| Crystal | Symmetry | Case | Theory | Remark | Result | experiment |
|---|---|---|---|---|---|---|
| Nb4VSn2 | R-3m | (0001) surface, 13.1 Å film | DFT-PBEsol | - | electronic density of states near the Fermi level (within about 0.2 eV) 0.771 states/eV per atom; highest spin moment of any atom 0.000 μB | - |
| MnFe2PdNi2 | - | (110)-oriented slab, thickness: approx. 7 Å, indexing: ordered cell | DFT-PBEsol | - | electronic density of states near the Fermi level (within about 0.2 eV) 0.929 states/eV per atom; spin polarization around the Fermi energy -58.00 %; highest spin moment of any atom 3.875 μB | - |
| TiTa2Ru4Al(11-20) surface | R-3m, no. 166 | film 8.7 angstroms in thickness | DFT-HSE06 | - | electronic density of states near the Fermi level (within about 0.2 eV) 0.427 states/eV per atom | - |
| DyMn2Ge2 | I4/mmm, no. 139 | - | DFT-PBEsol | - | electronic density of states near the Fermi level (within about 0.2 eV) 1.846 states/eV per atom; spin polarization around the Fermi energy -76.03 %; highest spin moment of any atom 4.690 μB | ordered moment = 10.2 μB (for Dy) |
| fluorite-type PtSn2(311) surface | Fm-3m, no. 225 | film 3.9 angstroms in thickness | DFT-HSE06 | - | electronic density of states near the Fermi level (within about 0.2 eV) 0.557 states/eV per atom | - |
| FeCu2Al4(0001) surface | R-3m, no. 166 | film 6.6 angstroms in thickness | WC | - | electronic density of states near the Fermi level (within about 0.2 eV) 0.453 states/eV per atom; spin polarization around the Fermi energy 15.45 %; highest spin moment of any atom 0.504 μB | - |
| In2AlSb3(010) surface | Cm, no. 8 | film 5.8 angstroms in thickness | DFT-HSE06 | - | electronic density of states near the Fermi level (within about 0.2 eV) 0.280 states/eV per atom | - |
| Fe3N2(100) surface | Pnma, no. 62 | film 5.7 angstroms in thickness | HISS | - | electronic density of states near the Fermi level (within about 0.2 eV) 0.122 states/eV per atom; spin polarization around the Fermi energy 10.80 %; highest spin moment of any atom 3.004 μB | - |
| AgSn2Se3 | Immm | (010) surface, 5.7 Å film | DFT-PBEsol | doubtful | electronic density of states near the Fermi level (within about 0.2 eV) 0.401 states/eV per atom | - |
| CoAgAl(110) surface | I4mm, no. 107 | film 8.2 angstroms in thickness | r2SCAN+rVV10 | - | electronic density of states near the Fermi level (within about 0.2 eV) 0.637 states/eV per atom | - |
| Fe2Pt2PdNi(010) surface | Cm, no. 8 | film 3.8 angstroms in thickness | HSE12 | - | electronic density of states near the Fermi level (within about 0.2 eV) 0.302 states/eV per atom; spin polarization around the Fermi energy -21.73 %; highest spin moment of any atom 3.583 μB | - |
| SrScPt2Ga2 | P-3m1, no. 164 | - | DFT-r2SCAN | - | electronic density of states near the Fermi level (within about 0.2 eV) 0.533 states/eV per atom | - |
| Ca3Mg2Al | - | (110)-oriented slab, around 11 angstroms thick, outermost calcium swapped out for barium | DFT-r2SCAN | - | electronic density of states near the Fermi level (within about 0.2 eV) 0.732 states/eV per atom | - |
| PdNi2Al3(101) surface | P4/mmm, no. 123 | film 11.1 angstroms in thickness | DFT-PBEsol | - | electronic density of states near the Fermi level (within about 0.2 eV) 0.471 states/eV per atom | - |
| Y3PdIn2Al3(10-10) surface | P-62m, no. 189 | film 12.3 angstroms in thickness | HISS | - | electronic density of states near the Fermi level (within about 0.2 eV) 0.465 states/eV per atom | - |
| ordered LaSe0.5S0.5Te2 | Amm2, no. 38 | 2D slab, layer count 2 | HSE06+D3(BJ) | - | electronic density of states near the Fermi level (within about 0.2 eV) 0.144 states/eV per atom | - |
| ordered Hf0.5Zr0.5Si(110) surface | P4/mmm, no. 123 | film 13.3 angstroms in thickness | DFT-PBEsol | doubtful | electronic density of states near the Fermi level (within about 0.2 eV) 0.308 states/eV per atom | - |
| IrRhZn4Si2(11-20) surface | P-6m2, no. 187 | film 6.0 angstroms in thickness | DFT (LDA) | doubtful | electronic density of states near the Fermi level (within about 0.2 eV) 0.452 states/eV per atom | - |
| SrCaInN(001) surface | Cmcm, no. 63 | film 9.9 angstroms in thickness | r2SCAN+SOC | - | electronic density of states near the Fermi level (within about 0.2 eV) 0.428 states/eV per atom | - |
| full-Heusler ScAu2Al | - | - | DFT-PBEsol | - | electronic density of states near the Fermi level (within about 0.2 eV) 0.446 states/eV per atom; Fermi-surface average of v_F 7.032 10⁵ m/s | - |
| Sc3Rh2Ag | P4/mmm | (110) surface, 9.0 Å film | DFT-HSE06 | - | electronic density of states near the Fermi level (within about 0.2 eV) 0.531 states/eV per atom | - |
| Ti4GaC2Se | P-6m2 | (11-20) surface, 6.3 Å film | DFT-HSE06 | - | electronic density of states near the Fermi level (within about 0.2 eV) 0.287 states/eV per atom | - |
| MgSc2Sn2 | P4/mbm | (100) surface, 11.1 Å film | DFT-r2SCAN | - | electronic density of states near the Fermi level (within about 0.2 eV) 0.550 states/eV per atom | - |
| CoNi | Pnma, no. 62 | - | r2SCAN+rVV10 | - | electronic density of states near the Fermi level (within about 0.2 eV) 0.672 states/eV per atom; spin polarization around the Fermi energy -60.82 %; highest spin moment of any atom 1.992 μB | CoNi (Fm-3m): ordered moment = 1.8 μB (for Co, neutron diffraction) |